Calculated properties

Y3Pd4 [R-3, rhombohedral], neutral vacant palladium site, 3a position, fractional coordinates 0, 0, 0, palladium-rich environment
functional: DFT (r2SCAN)
formation energy: 1.58 eV

infinite-layer CaCuO2, neutral vacant copper site, at the Cu-rich extreme
functional: DFT (r2SCAN)
formation energy: 1.71 eV

GeNb3S6 [P6_3/mcm, hexagonal], neutral vacant sulfur site, at the S-rich extreme
functional: DFT (r2SCAN)
formation energy: 3.32 eV

Cu2MgO4 [I41/a], neutral O vacancy, O-rich
functional: DFT (r2SCAN)
formation energy: 1.82 eV

CaAg9In2 [R-3m, rhombohedral], neutral vacant indium site, at the In-rich extreme
functional: DFT (r2SCAN)
formation energy: 0.96 eV

Ba2Ni7F18 [P-1, triclinic], neutral vacant nickel site, 2i site at (0.39, 0.28, 0.38), Ni-rich conditions
functional: r2SCAN+U
formation energy: 6.37 eV

ZrIr3B4 [P6_3/m, hexagonal], neutral vacant boron site, B-rich growth, Wyckoff site 2b at x = 0, y = 0, z = 0
functional: DFT (r2SCAN)
formation energy: -0.25 eV

CaMgGeO4 olivine, neutral vacant oxygen site, 4c site (0.42, 0.25, 0.27), under O-rich conditions
functional: DFT (r2SCAN)
formation energy: 4.10 eV

CdGaAsS [R3m, rhombohedral], neutral vacant arsenic site, at the As-rich extreme
functional: DFT (r2SCAN)
formation energy: 3.61 eV

yavapaiite-type BaGe(PO4)2, neutral vacant germanium site, at the Ge-rich extreme
functional: DFT (r2SCAN)
formation energy: 12.41 eV

Ga8As7N [F-43m, cubic], neutral vacant arsenic site, Wyckoff site 24g, x = 0.5, y = 0.25, z = 0.25, arsenic-rich environment
functional: DFT (r2SCAN)
formation energy: 2.58 eV

Y3Rh3Ga8 [Immm], neutral Rh vacancy, site 2d at 0.5 0 0.5, Rh-rich
functional: DFT (r2SCAN)
formation energy: 1.69 eV

Ag2ZnSnS4 [I-42m], neutral Ag vacancy, Ag-rich
functional: DFT (r2SCAN)
formation energy: 0.84 eV

V4SiC2 [Cmcm, orthorhombic], neutral vacant silicon site, at the Si-rich extreme
functional: DFT (r2SCAN)
formation energy: 1.99 eV

ordered GaAs0.75P0.25 [P-43m, cubic], neutral vacant gallium site, at the Ga-rich extreme
functional: DFT (r2SCAN)
formation energy: 3.90 eV

ordered Hg0.125Cd0.875Te [F-43m, cubic], neutral vacant mercury site, at the Hg-rich extreme
functional: r2SCAN+rVV10
formation energy: 1.91 eV